Computed values

We ran harmonic transition-state theory on r²SCAN+rVV10//rev-vdW-DF2 on *CH3NC → *CH2NC + *H over Mo(110) (remark: the same calculation in rev-vdW-DF2 missed its lab check on barriers) and found that its log10 of the forward rate constant in s⁻¹ (200 °C) is 3.5, its log10 of the forward rate constant in s⁻¹ (300 °C) is 5.1, its log10 of the forward rate constant in s⁻¹ (400 °C) is 6.3 and its log10 of the backward rate constant in s⁻¹ (300 °C, per site at unit coverages) is 4.3. We ran harmonic transition-state theory on rev-vdW-DF2 on *CH3N(CH)CH3 → *CH3N(C)CH3 + *H over Ru(0001) (remark: this method missed its lab check on barriers) and found that its log10 of the forward rate constant in s⁻¹ (200 °C) is 13.0, its log10 of the forward rate constant in s⁻¹ (300 °C) is 13.1, its log10 of the forward rate constant in s⁻¹ (400 °C) is 13.1 and its log10 of the backward rate constant in s⁻¹ (300 °C, per site at unit coverages) is 5.9.